compound	system	theory	result
intermediate in the aqueous cleavage of the Ge-O bond of Ge(GeH3)3-OH (a cluster model of germanium) by H2O2 (keeping its O-O bond)	3 further explicit waters, etchant at 1 mol/L, associative path; at this point: adduct	B3LYP-D4/C-PCM	internuclear distance of the scissile Ge–O bond to the leaving group 2.028 Å
first transition state in the aqueous cleavage of the Ge-O bond of GeH2(GeH3)-OH (a cluster model of germanium) by HF	3 further explicit waters, etchant at 1 mol/L, associative path; at this point: Ge-F forms and 4 H transfers	B3LYP-D4/C-PCM	internuclear distance of the scissile Ge–O bond to the leaving group 1.972 Å; imaginary frequency (absolute value) 347 cm-1; Ge-F distance (forming bond) 2.162 Å; attack angle relative to the bond to the leaving group 171 degrees
intermediate formed during Ge–O scission of the GeO2 model cluster Ge(OGeH3)(OH)2-OGeH3 by aqueous HCl	3 further explicit waters, etchant at 1 mol/L, its parts already together, associative path; at this point: adduct	B3LYP-D4/C-PCM	internuclear distance of the scissile Ge–O bond to the leaving group 1.939 Å; Ge–Cl distance to the incoming group 2.386 Å; angle between the newly formed bond and the leaving-group bond 178 degrees
gaseous Ge(OMe)4	-	PBE0-D3(BJ)	Ge-L bond length (L bound through O) 1.749 Å; intrinsic atomic orbital charge on the central Ge 1.67 e; net Bader charge on the Ge center 2.49 e